Simulation summary

compound, symmetry, system, method, remark, result
monoclinic gadolinium niobate, "P2/c, no. 13", -, GGA-PBEsol, -, largest single-site spin moment (m_max) 6.783 μB
rhombohedral ZrSHCl, "R3m, no. 160", -, rev-vdW-DF2, -, conduction-band effective mass 0.94 m_e
In6NP4As, R3, "S substituting for P (site 2 of 2), 1 in 8", r²SCAN, -, substitutional energy -0.23 eV
monoclinic In₅AlAsSb₅, "Cm, no. 8", "neutral indium antisite on the antimony site (site 4 of 5), 36-site supercell", GGA-PBEsol, -, computed HOMO-LUMO gap 0.000 eV
tetragonal Ga₂GeS, "I4̄2d, no. 122", -, MACE-MPA-0+D3(BJ) (machine-learned potential), -, K_0 65 GPa
rhombohedral HgZn₂S₃(112̄0) surface, "R3m, no. 160", 7.8 Å thick film, LDA, doubtful: it includes the strain energy of another functional's geometry, E_surf 0.41 J/m²
KScSeTe, R3m, "(11-20) surface, 4.1 Å film", AM05, -, EA 2.77 eV
Hf3Ta3NbC7, P1, -, rMS-RPBEl, -, density of states within about 0.4 eV of the Fermi energy 0.268 states/eV per atom